{"formula": "initial complex of TaBr5 with AlH(CH3)2 on the gas-phase ligand-exchange pathway to TaHBr4 + Al(CH3)2Br", "case": "multiplicity = 1", "xc": "ωB97X-D3(BJ)", "Al–Br distance (bond formed in the reaction) [Å]": 2.39, "Mayer bond order for the aluminum–bromine bond established in the course of the reaction": 0.62}
{"formula": "intermediate in the gas-phase exchange of ligands between ScBr3 and AlH(CH3)2 to give ScHBr2 and Al(CH3)2Br", "case": "total spin 0, having both the existing and the new bonds", "xc": "ωB97X-D3(BJ)", "Al–Br distance (bond formed in the reaction) [Å]": 2.51, "Mayer bond order for the aluminum–bromine bond established in the course of the reaction": 0.49}
{"formula": "gaseous AlBr2I⁻", "case": "doublet, anion of: dibromoiodoaluminium", "xc": "ωB97X-D3(BJ)", "Al(center)–Br(ligand) distance [Å]": 2.352, "Al-I internuclear distance [Å]": 2.574, "∠Br–Al–Br [deg]": 108, "angle between the Al–Br and Al–I bonds [deg]": 107}
{"formula": "intermediate in the gas-phase exchange of ligands between BBr3 and AlH3 to give BHBr2 and AlH2Br", "case": "total spin 0, having both the existing and the new bonds", "xc": "ωB97X-D3(BJ)", "Al–Br distance (bond formed in the reaction) [Å]": 2.38, "Mayer bond order for the aluminum–bromine bond established in the course of the reaction": 0.76}
{"formula": "initial complex of MoO2Br2 with Al(CH3)2Cl on the gas-phase ligand-exchange pathway to MoO2BrCl + Al(CH3)2Br", "case": "multiplicity = 1", "xc": "ωB97X-D3(BJ)", "Al–Br distance (bond formed in the reaction) [Å]": 4.33, "Mayer bond order for the aluminum–bromine bond established in the course of the reaction": 0.00}
{"formula": "intermediate in the gas-phase exchange of ligands between MoO2Br2 and AlCl3 to give MoO2BrCl and AlBrCl2", "case": "total spin 0, having both the existing and the new bonds", "xc": "ωB97X-D3(BJ)", "Al–Br distance (bond formed in the reaction) [Å]": 2.39, "Mayer bond order for the aluminum–bromine bond established in the course of the reaction": 0.68}